HSEsol+SOC predicts that the (001) face of PdHg (P2_13) (13.0 Å thick film) has a calculated bandgap energy of 0.0 eV. DFT (PBEsol) gives WPt6Ag (P4/mmm) an electronic density of states near the Fermi level (within about 0.4 eV) of 0.706 states/eV per atom. hybrid DFT (HSE06) gives Te(Si) in Ba3SiO5 (I4/mcm) (1 in every 4 substituted) a substitution energy of 7.4 eV. rev-vdW-DF2 gives ordered NbTe0.5Se2.5 (Pm) an average volume per atom of 22 Å^3/atom.